Simulation summary

* RuCo<sub>3</sub>Si<sub>4</sub> [R3], Al-on-Si substitution (next to 6 Co, 1 Ru and 6 Si), dopant: Al, 25%: LAK DOS near E<sub>F</sub> (about ±0.4 eV) 0.198 states/eV per atom, spin polarisation of the electronic states near the Fermi level 3.95 %, total magnetic moment per cell 2.059 μB, maximum local spin moment 0.828 μB